{"compound": "AuTlS₂", "space_group": "P4/mbm, No. 127", "method": "r²SCAN", "formation energy from the elements [eV per atom]": -0.25}